Q: What does r2SCAN give for Zn₂Mg₄Y (Cmmm)?
A: The mean atoms-in-molecules (AIM) basin volume for Y is 18.5 Å3, the mean atoms-in-molecules (AIM) basin volume for Mg is 13.2 Å3 and the mean atoms-in-molecules (AIM) basin volume for Zn is 36.4 Å3.

Task: estimate the r²SCAN+rVV10 result for 2H-niobium diselenide.
Answer: mean atoms-in-molecules (AIM) basin volume for Nb 13.9 Å3 and mean atoms-in-molecules (AIM) basin volume for Se 26.6 Å3